When trigonal Ba2Pt4InSn (P-3m1, No. 164) is calculated with SevenNet-0 (machine-learned potential) (remark: without LO-TO splitting), the highest zone-center phonon frequency is 149 cm-1. When hexagonal MoNi3 (P6_3/mmc, No. 194) is calculated with EAM (force field) (remark: without LO-TO splitting), the highest zone-center phonon frequency is 288 cm-1. We ran PET-OMat-S (machine-learned potential) on Ru2Co3Ni (P3m1) (remark: without LO-TO splitting) and found that its highest zone-center phonon frequency is 282 cm-1. We ran PBEsol on orthorhombic ordered Cd0.2Hg0.8Se0.6Te0.4 (Imm2, No. 44) (remark: without LO-TO splitting) and found that its highest zone-center phonon frequency is 169 cm-1. When Pd8AgZn2 (Immm) is calculated with PET-OMat-S (machine-learned potential) (remark: without LO-TO splitting), the highest zone-center phonon frequency is 219 cm-1. When tetragonal Zr2Pt2AlBi (I-42d, No. 122) is calculated with PBEsol (remark: without LO-TO splitting), the highest zone-center phonon frequency is 299 cm-1. When orthorhombic AgCu3 (Imma, No. 74) is calculated with EAM (force field) (remark: without LO-TO splitting), the highest zone-center phonon frequency is 242 cm-1. When orthorhombic ordered Hf0.5Ti0.5Se2 (Imma, No. 74) is calculated with PBEsol (remark: without LO-TO splitting), the highest zone-center phonon frequency is 273 cm-1. We ran PBEsol on cubic Ti4MnSe8 (F-43m, No. 216) (remark: without LO-TO splitting) and found that its highest zone-center phonon frequency is 299 cm-1. We ran PBEsol on Pd2AuCu2 (C2/m) (remark: without LO-TO splitting) and found that its highest zone-center phonon frequency is 219 cm-1. When Pt4PdAu (P4/mmm) is calculated with PET-MAD-S 1.6 (machine-learned potential) (remark: without LO-TO splitting), the highest zone-center phonon frequency is 188 cm-1. We ran PBEsol on tetragonal Rh4CoGa5 (P4/mmm, No. 123) (remark: without LO-TO splitting) and found that its highest zone-center phonon frequency is 252 cm-1. When monoclinic Sr3Pd2Sn3 (C2/m, No. 12) is calculated with PET-MAD-S 1.6 (machine-learned potential) (remark: without LO-TO splitting), the highest zone-center phonon frequency is 202 cm-1. When tetragonal Zr5RuCo4 (P4/mmm, No. 123) is calculated with PBEsol (remark: without LO-TO splitting), the highest zone-center phonon frequency is 231 cm-1. When Zn5Se2Te3 (Imm2) is calculated with SevenNet-l3i5 (machine-learned potential) (remark: without LO-TO splitting), the highest zone-center phonon frequency is 196 cm-1. We ran PET-OMat-S (machine-learned potential) on La4SSe5 (Immm) (remark: without LO-TO splitting) and found that its highest zone-center phonon frequency is 224 cm-1. When rhombohedral CaMgSc2Zn4 (R-3m, No. 166) is calculated with PBEsol (remark: without LO-TO splitting), the highest zone-center phonon frequency is 237 cm-1. When Mn6FeCo5 (Immm) is calculated with PBEsol (remark: without LO-TO splitting), the highest zone-center phonon frequency is 312 cm-1. We ran MACE-MPA-0 (machine-learned potential) on rhombohedral Ni2Sn3 (R-3c, No. 167) (remark: without LO-TO splitting) and found that its highest zone-center phonon frequency is 221 cm-1. When rhombohedral BaMgAuAg (R3m, No. 160) is calculated with PET-MAD-S 1.6 (machine-learned potential) (remark: without LO-TO splitting), the highest zone-center phonon frequency is 237 cm-1. We ran SevenNet-l3i5 (machine-learned potential) on tetragonal ZrTa2Fe3 (P4/mmm, No. 123) (remark: without LO-TO splitting) and found that its highest zone-center phonon frequency is 242 cm-1. When tetragonal rubidium copper trichloride (I4/mmm, No. 139) is calculated with MACE-MPA-0 (machine-learned potential) (remark: without LO-TO splitting), the highest zone-center phonon frequency is 329 cm-1. We ran MACE-MPA-0 (machine-learned potential) on trigonal BaLaNi2As2 (P-3m1, No. 164) (remark: without LO-TO splitting) and found that its highest zone-center phonon frequency is 200 cm-1. We ran PET-OMat-S (machine-learned potential) on monoclinic Y2Rh2Zn (C2/c, No. 15) (remark: without LO-TO splitting) and found that its highest zone-center phonon frequency is 221 cm-1. We ran PBEsol on tetragonal SrCaGe (P4/nmm, No. 129) (remark: without LO-TO splitting) and found that its highest zone-center phonon frequency is 222 cm-1. When Y2GaTe (Cmcm) is calculated with PET-OMat-S (machine-learned potential) (remark: without LO-TO splitting), the highest zone-center phonon frequency is 172 cm-1. When Mn5ZnGa2 (I4/mmm) is calculated with r²SCAN (remark: doubtful; without LO-TO splitting), the highest zone-center phonon frequency is 258 cm-1. We ran PBEsol on orthorhombic Ag4CuIn (Amm2, No. 38) (remark: without LO-TO splitting) and found that its highest zone-center phonon frequency is 180 cm-1. We ran PET-OMAD-S (machine-learned potential) on monoclinic Sn5Se5S (C2/m, No. 12) (remark: without LO-TO splitting) and found that its highest zone-center phonon frequency is 165 cm-1. When orthorhombic CaY2Se4 (Imma, No. 74) is calculated with PBEsol (remark: without LO-TO splitting), the highest zone-center phonon frequency is 234 cm-1. When monoclinic FePdNi4 (C2/m, No. 12) is calculated with EAM (force field) (remark: without LO-TO splitting), the highest zone-center phonon frequency is 288 cm-1. We ran PBEsol on rhombohedral Ru2IrCo4 (R3m, No. 160) (remark: without LO-TO splitting) and found that its highest zone-center phonon frequency is 282 cm-1.